Computed values

HSE06-D3(BJ)//r²SCAN+rVV10 with a ωB97M-V cluster correction predicts that the reaction O-SiCl3* + H2O2 → O-SiCl2(OOH)* + HCl (co-reactant's ligand exchange; following O-H* + SiCl4 → O-SiCl3* + HCl; the grafted Si is bonded to one O of the surface) on α-cristobalite SiO2(101) with 4.9 single silanols per nm² (1.63 nm² cell) (remark: r2SCAN+rVV10 missed its lab check on barriers) has a reaction barrier with respect to the adsorbed initial state of 1.03 eV, a ΔE_TS (vs. separated reactants) of 0.43 eV and a reverse activation energy relative to the adsorbed products of 0.91 eV.

PBE0-D3(BJ) on r²SCAN+rVV10 geometries gives the reaction La-O + NH3 → La-NH2 + H-O of one molecule with one La-O bond in a-La2Si2O7 (at the bond with the most stable TS found) (remark: barely checked against measurements; a learned potential made the glass; probably about 0.2 eV too low, to judge by coupled cluster on molecules; the search is unsure in glasses with a metal; the attacked bond doesn't fully break) an E_act with respect to the molecule's most favorable state next to the bond of 1.11 eV.

HSE06-D3(BJ)//r²SCAN+rVV10 with a CCSD(T) cluster correction gives the reaction NH2* → NH* + H* (decomposition of an adsorbed fragment; the group's H moves to a surface C atom that is bonded to its site) at two bonded surface atoms (C-NH2 and bare C) on otherwise H-covered diamond(110) (1.07 nm² cell) (remark: r2SCAN+rVV10 missed its lab check on barriers) a reaction barrier of 1.81 eV and a backward energy barrier of 1.86 eV.

rev-vdW-DF2//r²SCAN+rVV10 gives the etch step (*GeH)(*Si)2Si(OH) + HF(g) + H2O(g) → (*GeH)(*Si)2SiF + H2O(g) + H2O(g) (HF replacing OH, with H2O as the proton's relay) on Si0.5Ge0.5(100), with OH on each dimer's Si and H on its Ge, on alternate sides of the row (at the Si that starts bonded to O at 1.66, Si at 2.35, Si at 2.36 and Ge at 2.47 Å, whose 1.66 Å bond breaks, 1.22 nm² cell) (remark: r2SCAN+rVV10 missed its lab check on barriers; one random arrangement of the alloy; the saddle covers only part of the step) an activation energy E_a with respect to the adsorbed reactant state of 0.58 eV, a ΔE_TS vs. isolated reactants of -0.71 eV, a reverse activation energy relative to the adsorbed products of 0.49 eV and a max(E_later − E_earlier) over all pairs of states on the reaction pathway, desorption included of 0.92 eV.